VPd12Bi3 (P4/mmm) by DFT-r2SCAN => N(EF) with SOC 0.65 per eV per atom
FrUSe2 (P63/mmc) by r²SCAN+rVV10 => N(EF) with SOC 0.13 per eV per atom
Pt12In3Sn (P4/mmm) by DFT-r2SCAN => N(EF) with SOC 0.53 per eV per atom
Hf3P (P42/n) by DFT-r2SCAN => N(EF) with SOC 0.55 per eV per atom, cohesive energy per atom with spin-orbit coupling (SOC) 6.22 eV/atom
TaMnZn (R-3m) by DFT-r2SCAN => N(EF) with SOC 0.60 per eV per atom, cohesive energy per atom with spin-orbit coupling (SOC) 4.18 eV/atom
RbU2Se5 (Immm) by r²SCAN+rVV10 => N(EF) with SOC 0.28 per eV per atom
Ti4Pd3Au2 (C2/m) by DFT-r2SCAN => N(EF) with SOC 0.67 per eV per atom
SrAgTe2Se4 (I-42m) by r²SCAN+rVV10 => N(EF) with SOC 0.28 per eV per atom
Sc12IrIn3 (P4/mmm) by DFT-r2SCAN => N(EF) with SOC 0.79 per eV per atom
Sr2RuAuN (P4/mmm) by DFT-r2SCAN => N(EF) with SOC 0.33 per eV per atom
Ta2RuPd6 (C2/m) by DFT-r2SCAN => N(EF) with SOC 0.71 per eV per atom
BiCu3Ni4O12 (Im-3) by r²SCAN+U => N(EF) with SOC 0.19 per eV per atom
SrSnP (P4/nmm) by r²SCAN+rVV10 => N(EF) with SOC 0.27 per eV per atom
GaSn (Pm-3m) by DFT-r2SCAN => N(EF) with SOC 0.49 per eV per atom
Ba4AgBi8 (Pmm2) by r²SCAN+rVV10 => N(EF) with SOC 0.37 per eV per atom
Ba2AlTe4 (P21/m) by r²SCAN+rVV10 => N(EF) with SOC 0.07 per eV per atom
Ca4Ni3Bi8 (P-4m2) by r²SCAN+rVV10 => N(EF) with SOC 0.62 per eV per atom
Sc3HfPt2 (Pmc21) by DFT-r2SCAN => N(EF) with SOC 0.83 per eV per atom, cohesive energy per atom with spin-orbit coupling (SOC) 5.71 eV/atom
La2Pt4CuSn3 (P-4m2) by DFT-r2SCAN => N(EF) with SOC 0.49 per eV per atom
Mg3HfFe8 (R3m) by DFT-r2SCAN => N(EF) with SOC 0.77 per eV per atom, cohesive energy per atom with spin-orbit coupling (SOC) 3.94 eV/atom
VWRuPt (Pmmm) by DFT-r2SCAN => N(EF) with SOC 0.70 per eV per atom, cohesive energy per atom with spin-orbit coupling (SOC) 6.15 eV/atom
Co2Te (Cmcm) by r²SCAN+rVV10 => N(EF) with SOC 0.63 per eV per atom
Nb2Fe3Pt (P63/mmc) by DFT-r2SCAN => N(EF) with SOC 1.09 per eV per atom, cohesive energy per atom with spin-orbit coupling (SOC) 5.48 eV/atom
ScPt (Pnma) by DFT-r2SCAN => N(EF) with SOC 0.58 per eV per atom, cohesive energy per atom with spin-orbit coupling (SOC) 5.86 eV/atom
Y2NiAuAl6 (P4mm) by DFT-r2SCAN => N(EF) with SOC 0.35 per eV per atom
CrTaTe4 (C2/m) by r²SCAN+rVV10 => N(EF) with SOC 0.17 per eV per atom
Ti2PtGa2 (P4/mbm) by DFT-r2SCAN => N(EF) with SOC 0.51 per eV per atom
YCo4Sn4Ge2 (I-42m) by DFT-r2SCAN => N(EF) with SOC 0.41 per eV per atom
RhCu6Au2 (P6/mmm) by DFT-r2SCAN => N(EF) with SOC 0.41 per eV per atom
SrBiO3 (R-3c) by DFT-r2SCAN => N(EF) with SOC 0.19 per eV per atom
PaSc2Os3 (P-3m1) by DFT-r2SCAN => N(EF) with SOC 0.31 per eV per atom
Au4In2Bi (C2/c) by DFT-r2SCAN => N(EF) with SOC 0.37 per eV per atom